Calculated properties

the reaction Al(acac)(CH3)2* → Al(CH3)2* + acac* on Ru(10-15) (acac: acetylacetonate) was studied in r2SCAN+rVV10//rev-vdW-DF2 (remark: the same calculation in rev-vdW-DF2 missed its lab check; only an estimate, as no saddle converged; further bonds break past the saddle), where its activation energy from the adsorbed reactant equals 0.32 eV and its saddle-point energy with respect to the gaseous reactant equals -3.18 eV.
the elementary step Mo(CH3NCH2)* + * → Mo* + CH3NCH2* on Mo(321) was studied in optB88-vdW//rev-vdW-DF2 (remark: the same calculation in rev-vdW-DF2 missed its lab check; an earlier saddle may be higher), where its activation energy from the adsorbed reactant equals 0.28 eV.